{"compound": "a-Al2O3 with a surface OH coverage of 7.2 per nm²", "system": "reaction MoOF4 → MoOF3* + F* at a full inhibitor layer of aniline (bound by aniline + OH* → C6H6N* + H2O; 4.5 per nm²), cell footprint 1.11 nm²", "method": "r2SCAN+rVV10", "remark": "not checked against measurements; in the adsorbed product the ligand only bridges to the surface; one patch of a glass that a learned potential made; the slab has a lower form", "reaction energy (from the separated reactants to the adsorbed products) [eV]": -0.33}
{"compound": "solid Ga(C8H19N2)Cl2 (C8H19N2 has SMILES CN(C)CC[N-]C(C)(C)C)", "system": "molecular crystal, space group P21, 2 formula units per primitive cell, hypothetical packing copied from the Al analogue", "method": "r2SCAN+rVV10//rev-vdW-DF2", "remark": "the same calculation in rev-vdW-DF2 missed its lab check on differences between like compounds", "static sublimation energy (no vibrations) [kJ/mol]": 120.4, "sublimation enthalpy at 298 K (estimated as the static energy minus 2RT) [kJ/mol]": 115.5}
{"compound": "hexagonal ZnO (P63mc) in which Sn substitutes for 2.08% of the Zn (dopant concentration 8.8×10²⁰ cm⁻³)", "system": "neutral dopants arranged periodically, fixed undoped r2SCAN cell, without spin-orbit interaction", "method": "LAK on r2SCAN geometries", "remark": "not checked against measurements", "computed mean energy of the impurity band in the gap (above the valence band edge) [eV]": 1.71, "computed bottom of the impurity band in the gap (above the valence band edge) [eV]": 1.12, "computed top of the impurity band in the gap (above the valence band edge) [eV]": 1.86, "filling of the impurity band in the gap [%]": 100, "share on Sn of the impurity band in the gap [%]": 22, "share on Sn's neighbors of the impurity band in the gap [%]": 37}
{"compound": "amorphous-phase InGaZnO4", "system": "O atom (bonded to 1 In, 1 Ga and 1 Zn; 3.39 Å from the defect) at interstitial H (charge -1; as a hydroxyl; nearest metals Ga at 2.2 Å, Ga at 2.5 Å, Ga at 2.7 Å, Zn at 2.8 Å and In at 3.0 Å)", "method": "LAK on r2SCAN geometries", "remark": "such values missed their lab check; a learned potential made the glass; metals trap two of the electrons, and in HSE06 such forms are almost never as stable as charge +1; includes a lasting rearrangement of the glass; the sign means little, as η is near 1", "quadrupole coupling C_Q of ¹⁷O [MHz]": -2.58}
{"compound": "C2F5Br⁺ → F⁺ + CF3CFBr in the gas phase", "system": "parent molecule: bromopentafluoroethane", "method": "ωB97M-V//ωB97X-D3(BJ)", "remark": "not checked against measurements", "dissociation energy at 0 K [eV]": 11.16}
{"compound": "W", "space_group": "Im-3m", "system": "P trapped at a vacancy, P next to 14 W", "method": "r2SCAN", "remark": "rough, from a coarse k-mesh", "relaxation volume [Å³]": -3.9}
{"compound": "Si(110) with adsorbed H covering the rest of the surface", "system": "band of the Si-H stretch of SiH bonded to three Si (2 modes per cell) at the reacting site before the step SiH2Cl2(g) → SiH2Cl* + Cl* (at two bonded surface atoms (bare Ge and bare Ge)), cell covering 1.3 square nanometres", "method": "PBEsol", "mean length of the stretching bonds [Å]": 1.510}
{"compound": "the reaction AlH(N(CH3)3)* → AlH* + N(CH3)3* on Mo(110)", "method": "RPBE//rev-vdW-DF2", "remark": "this method puts whole depositions too far uphill", "reaction energy (each species adsorbed separately) [eV]": 0.89}